r2SCAN predicts that K2ScSi4O10F [I4/m, tetragonal] has a mean on site force constant (K) of 40 N/m, a mean on site force constant (Sc) of 297 N/m, a mean on site force constant (Si) of 768 N/m, a mean on site force constant (O) of 356 N/m and a mean on site force constant (F) of 114 N/m. r2SCAN+rVV10 predicts that K2SrCdSb2 [Pmc2_1, orthorhombic] has a switching barrier upper bound of 100 meV/atom, a polar well depth upper bound of 58.9 meV/atom, an ideal switching field upper bound of 24.3 MV/cm and a non-polar reference's energy above the crystal of 100 meV/atom. r2SCAN+rVV10 gives ordered GeSe0.875S0.125 [P-1, triclinic] (at 600 K) a lattice thermal conductivity within one 100 nm grain (a) of 2.4 W/(m K), a lattice thermal conductivity within one 100 nm grain (b) of 2.4 W/(m K) and a lattice thermal conductivity within one 100 nm grain (c) of 0.81 W/(m K). r2SCAN predicts that La3MnGaS7 [P63] has a percent change of axes for 1 percent of volume (a) of 0.23 and a percent change of axes for 1 percent of volume (c) of 0.54. r2SCAN gives AgInSnS4 [Imma, orthorhombic] a mean phonon frequency (Ag) of 78 cm-1, a mean phonon frequency (In) of 117 cm-1, a mean phonon frequency (Sn) of 131 cm-1 and a mean phonon frequency (S) of 247 cm-1. r2SCAN predicts that chalcopyrite zinc silicon phosphide [I-42d, tetragonal] (at 300 K) has a median free path (heat carriers) of 520 nm, a median speed (heat carriers) of 3.6 km/s and a median lifetime (heat carriers) of 120 ps. r2SCAN+U and HSE06 predicts that Sr3CaNi2W2O12 [P1] has a static dielectric constant of 19.3. r2SCAN+rVV10 gives Ca2SnS4 [Pnma] (at 600 K) a cubic forces at classical thermal displacements percent of harmonic of 28, a four phonon percent of heat carrying phonons scattering of 15 and a tunnelling percent of conductivity of 17. r2SCAN gives Cs2Pb(NO3)2Cl2 [I4_1/amd, tetragonal] an electron Frohlich coupling of 16.7, a hole Frohlich coupling of 4.83, a hole polaron binding of 123 meV and a mean longitudinal polar phonon of 24 meV. r2SCAN predicts that GaRuF6 [R-3, rhombohedral] has a mean on site force constant (Ga) of 334 N/m, a mean on site force constant (Ru) of 528 N/m and a mean on site force constant (F) of 147 N/m. r2SCAN with spin–orbit coupling predicts that p-type carriers in ordered Ba0.75Sr0.25S [Cmmm, orthorhombic] has a Seebeck coefficient at 900 K (doping 1e+18 per cm³) of 800 μV/K, a Seebeck coefficient at 900 K (doping 1e+19 per cm³) of 601 μV/K, a Seebeck coefficient at 900 K (doping 1e+20 per cm³) of 404 μV/K and a Seebeck coefficient at 900 K (doping 1e+21 per cm³) of 216 μV/K. r2SCAN with spin–orbit coupling gives p-type carriers in rubidium hydroxide (RbOH) [Cmc2_1, orthorhombic] a highest power factor over relaxation time (300 K) of 9.6 ×10¹⁰ W/(m K² s), a highest power factor over relaxation time (600 K) of 24 ×10¹⁰ W/(m K² s) and a highest power factor over relaxation time (900 K) of 30 ×10¹⁰ W/(m K² s). r2SCAN gives omeiite (OsAs2) [Pnnm] (at 300 K) a cubic forces at classical thermal displacements percent of harmonic of 11, a four phonon percent of heat carrying phonons scattering of 4 and a tunnelling percent of conductivity of 0.00. r2SCAN+rVV10 predicts that ordered BaTe0.5Se0.375S0.125 [R-3m, rhombohedral] has a rms displacement at 298 K (S, c) of 0.116 Å and a rms displacement at 298 K (S, perpendicular to c) of 0.116 Å. r2SCAN with spin–orbit coupling gives electrons in MoO3-II [P21/m] a Seebeck coefficient at 300 K (doping 1e+18 per cm³) of -598 μV/K, a Seebeck coefficient at 300 K (doping 1e+19 per cm³) of -400 μV/K, a Seebeck coefficient at 300 K (doping 1e+20 per cm³) of -208 μV/K and a Seebeck coefficient at 300 K (doping 1e+21 per cm³) of -64 μV/K. r2SCAN gives orthorhombic CoSe2 [Pnnm] a vibrational free energy (50 K) of 33 meV/atom, a vibrational free energy (100 K) of 30 meV/atom, a vibrational free energy (200 K) of 13 meV/atom, a vibrational free energy (298 K) of -14 meV/atom, a vibrational free energy (600 K) of -140 meV/atom and a vibrational free energy (1000 K) of -367 meV/atom. HSE06 with spin–orbit coupling gives p-type carriers in ordered Ga0.25Al0.75N [Pmn2_1, orthorhombic] a highest power factor over relaxation time (300 K) of 12 ×10¹⁰ W/(m K² s), a highest power factor over relaxation time (600 K) of 35 ×10¹⁰ W/(m K² s) and a highest power factor over relaxation time (900 K) of 57 ×10¹⁰ W/(m K² s). r2SCAN gives KAg2PS4 [I-42m] (remark: signs depend on the cell's orientation) a piezoelectric strain coefficient (d14) of -4.1 pC/N and a piezoelectric strain coefficient (d36) of -4.8 pC/N. r2SCAN and r2SCAN+rVV10 predicts that CdGa4Sb4S [R3m, rhombohedral] has a highest polar longitudinal frequency of 350 cm-1. r2SCAN with spin–orbit coupling gives electrons in Ba2PdH4 [Pnma] a Seebeck coefficient at 900 K (doping 1e+18 per cm³) of -769 μV/K, a Seebeck coefficient at 900 K (doping 1e+19 per cm³) of -571 μV/K, a Seebeck coefficient at 900 K (doping 1e+20 per cm³) of -373 μV/K and a Seebeck coefficient at 900 K (doping 1e+21 per cm³) of -181 μV/K. r2SCAN predicts that cerium(IV) silicate (CeSiO4) [I4_1/amd, tetragonal] (at 300 K) has a frequency below which heat is carried (50%) of 77 cm-1 and a frequency below which heat is carried (90%) of 202 cm-1. r2SCAN gives HfRh3Zn2 [P-3m1, trigonal] a resistivity at 300 K (a) of 9.4 μΩ cm and a resistivity at 300 K (c) of 13 μΩ cm. HSE06 with spin–orbit coupling gives holes in Si7C [P-43m] a Seebeck coefficient at 900 K (doping 1e+18 per cm³) of 41 μV/K, a Seebeck coefficient at 900 K (doping 1e+19 per cm³) of 147 μV/K, a Seebeck coefficient at 900 K (doping 1e+20 per cm³) of 256 μV/K and a Seebeck coefficient at 900 K (doping 1e+21 per cm³) of 114 μV/K. r2SCAN+U gives Sr4Fe4O11 [Cmmm] (at 300 K) a lattice thermal conductivity of 3.5 W/(m K), an isotopically pure lattice thermal conductivity of 3.5 W/(m K), a lattice thermal conductivity in 100 nm grains of 2.8 W/(m K), a lattice thermal diffusivity of 1.3 mm²/s, an isochoric heat capacity of 2.78 MJ/(m³ K) and a heat capacity weighted anharmonic linewidth percent of frequency of 3.0.